Computed values

compound	space group	case	method	remark	result
ordered In0.5Al0.5N	P3m1	-	DFT-PBE	-	lowest ω_opt(Γ) (< 0 if imaginary) 144.3 cm^-1
ordered Ge0.5Si0.5O2	F-43m	on the lattice of ZrSiO4	DFT-PBE	-	lowest ω_opt(Γ) (< 0 if imaginary) 153.7 cm^-1; linear birefringence (e-ray index minus o-ray index) 0.000
Ir2Si	P63/mmc	at 10 GPa	DFT-r2SCAN	-	lowest ω_opt(Γ) (< 0 if imaginary) -150.1 cm^-1
Ba4Zr3SnO12	P4/mmm	-	rigid-ion Morse (force field)	-	lowest ω_opt(Γ) (< 0 if imaginary) 64.60 cm^-1
LaTiO2Se	P4/mmm	-	DFT-PBE	-	lowest ω_opt(Γ) (< 0 if imaginary) -156.5 cm^-1
ordered AlP0.25As0.75	P-43m	-	PET-OMat-S (machine-learned potential)	-	lowest ω_opt(Γ) (< 0 if imaginary) 97.89 cm^-1
Hg2PbP2	P-4m2	-	PET-MAD-S 1.6 (machine-learned potential)	-	lowest ω_opt(Γ) (< 0 if imaginary) 35.18 cm^-1
InGaTe2	P-3m1	-	PBE+D3(BJ)	-	lowest ω_opt(Γ) (< 0 if imaginary) 18.80 cm^-1
ZnAl2	P-3m1	-3% biaxial strain in the (0001) plane	PET-OMAD-S (machine-learned potential)	-	lowest ω_opt(Γ) (< 0 if imaginary) 100.1 cm^-1
Ge3Si5	Amm2	-	DFT-PBEsol	-	lowest ω_opt(Γ) (< 0 if imaginary) 76.29 cm^-1
ordered Cd0.5Zn0.5HF	Cmmm	-	PET-MAD-S 1.6+D3(BJ) (machine-learned potential)	-	lowest ω_opt(Γ) (< 0 if imaginary) -84.72 cm^-1
brookite (TiO2)	-	-	GFN1-xTB (tight binding)	-	lowest ω_opt(Γ) (< 0 if imaginary) 84.60 cm^-1
MgAg2Al	Fm-3m	-	DFT-PBE	-	lowest ω_opt(Γ) (< 0 if imaginary) 89.43 cm^-1
Pt2ZnAg	P4/mmm	-1% biaxial strain in the (001) plane	DFT-PBEsol	-	lowest ω_opt(Γ) (< 0 if imaginary) 101.8 cm^-1
Ga4PNSb2	I-4	-	PET-OMat-S (machine-learned potential)	-	lowest ω_opt(Γ) (< 0 if imaginary) 84.90 cm^-1
NbAs	I41md	on the lattice of NbP	DFT-PBE	-	lowest ω_opt(Γ) (< 0 if imaginary) 159.7 cm^-1
CoNiCu2	P4mm	-	EAM (force field)	-	lowest ω_opt(Γ) (< 0 if imaginary) 132.2 cm^-1
Pb3Se2Te	P-3m1	+1.5% biaxial strain in the (0001) plane, other dimensions held	GFN1-xTB (tight binding)	-	lowest ω_opt(Γ) (< 0 if imaginary) -72.38 cm^-1
RuRh2Ni3Al6	Pmm2	-	SevenNet-0 (machine-learned potential)	-	lowest ω_opt(Γ) (< 0 if imaginary) 90.86 cm^-1
vacancy-ordered double perovskite Cs2PbCl6	-	at 6 GPa	DFT-PBE	-	lowest ω_opt(Γ) (< 0 if imaginary) 62.54 cm^-1; linear birefringence (e-ray index minus o-ray index) 0.000
Cd2ZnTe3	Cm	-	BLYP+D3	-	lowest ω_opt(Γ) (< 0 if imaginary) 11.44 cm^-1
RbCl	P63/mmc	-	PET-MAD-S 1.6 (machine-learned potential)	-	lowest ω_opt(Γ) (< 0 if imaginary) 43.49 cm^-1
Na3AgO	Pm-3m	-2.4% biaxial strain in the (001) plane	DFT-r2SCAN	doubtful: the result may have an error that comes from the set-up or the analysis	lowest ω_opt(Γ) (< 0 if imaginary) 97.45 cm^-1
wurtzite GaSb	-	-1% uniaxial strain along [0001]	DFT-PBE	-	lowest ω_opt(Γ) (< 0 if imaginary) 33.97 cm^-1